formula; space group; system; functional; net unpaired spin on all aluminum atoms combined [electrons]; net unpaired spin on all nitrogen atoms combined [electrons]; net unpaired spin on all oxygen atoms combined [electrons]
θ-Al2O3; C2/m, monoclinic; nitrogen replacing oxygen (N_O), charge 0, spin 1/2, on the O site with 3 Al at a mean 1.79 Å, about Cs symmetry; PBEsol on HSE06 geometries; 0.01; 0.78; 0.21
w-AlN; -; vacancy on the nitrogen sublattice paired with oxygen replacing nitrogen (V_N–O_N), charge +1, spin 1/2, about Cs symmetry; r2SCAN on HSE06 geometries; 0.70; 0.23; 0.07